## CuIn2PS2 (I-4m2)
HSE06 results
calculated electronic band gap: 0.98 eV

## RbLiPbO3 (P21/m)
DD-r2SCANH with spin-orbit coupling results
calculated electronic band gap: 3.83 eV